DFT results

Crystal  Case  Theory  Remark  ⟨dM–NH3⟩ for 1-coordinate surface NH3 [Å]  Average q_Bader of surface NH3 bound to 1 cation [e]  ⟨dM–O⟩ for surface μ_2-O [Å]  Average Bader charge of 2-fold coordinated surface O [e]  ⟨dM–O⟩ for surface μ_3-O [Å]  Average Bader charge of 3-fold coordinated surface O [e]
isolated slab of 4 cation layers cleaved from bulk rutile TiO2 (P42/mnm) along the (110) plane  2 adsorbed NH3 per face in a 2×1 cell (38 Å²)  r2SCAN+rVV10  not checked against measurements  2.37  0.06  1.85  -1.12  1.96  -1.21